{"compound": "boundary diffusion of Ir in hcp Ru along the (10-12)[1-210] symmetric tilt boundary", "method": "DFT (r2SCAN)", "remark": "this method missed its lab check", "energy of the substitutional Ir above the most stable state of Ir there [eV]": 0.00, "energy of the pair of substitutional Ir and a vacancy on Ru sites above the most stable state of Ir there [eV]": 1.48}
{"compound": "AlMeCl2 adsorbed on bare monoclinic HfO2(-111)", "system": "non-dissociative adsorption, θ = 0.76 nm⁻²", "method": "r²SCAN+rVV10", "remark": "not checked against measurements; counts from the monomer, though the vapour can be largely dimers", "adsorption energy (negative if bound) [eV]": -3.44}
{"compound": "chd* → cyclo[CH2CHCHCHCHCH]* + H* over rhodium (111) precovered with 7.9 CO adsorbates per nm²", "system": "1.01 nm² cell, chd: 1,3-cyclohexadiene", "method": "harmonic transition-state theory on optB88-vdW//rev-vdW-DF2", "remark": "the same calculation in rev-vdW-DF2 missed its lab check on clean surfaces' barriers", "log10 of the forward rate constant in s⁻¹ (200 °C)": 10.1, "log10 of the forward rate constant in s⁻¹ (300 °C)": 10.6, "log10 of the forward rate constant in s⁻¹ (400 °C)": 10.9, "log10 of the backward rate constant in s⁻¹ (300 °C, per site at unit coverages)": 7.9}
{"compound": "indium zinc oxide (amorphous, 2 In per 1 Zn)", "system": "O atom (bonded to 4 Zn; 2.71 Å from the defect) at interstitial H (charge +1; as a hydroxyl; nearest metals Zn at 2.4 Å, Zn at 2.5 Å, Zn at 2.5 Å, In at 2.8 Å and Zn at 2.9 Å)", "method": "DFT (r2SCAN)", "remark": "such values missed their lab check; a learned potential made the glass", "quadrupole coupling C_Q of ¹⁷O [MHz]": 1.68, "field-gradient asymmetry η": 0.14}